First-principles data

r2SCAN gives Pt8Sn in I4/mmm a bulk modulus of 252 GPa.

r2SCAN gives ZrCuGe in Pnma a bulk modulus of 146 GPa.

r²SCAN+U gives the barium molybdenum oxide BaMoO3 in P4/mmm, no. 123 a bulk modulus of 173 GPa.

r2SCAN gives intermetallic NbNiSn in F-43m, no. 216 a bulk modulus of 156 GPa.